Simulation summary

Crystal	Symmetry	Theory	Result
hexagonal MoON	P6̄m2	r2SCAN	ΔEf -1.09 eV atom⁻¹
orthorhombic Cu₇Bi₈AgO₈Se₂S₆	Pmm2	r2SCAN+rVV10	average volume per atom 16.4 Å3/atom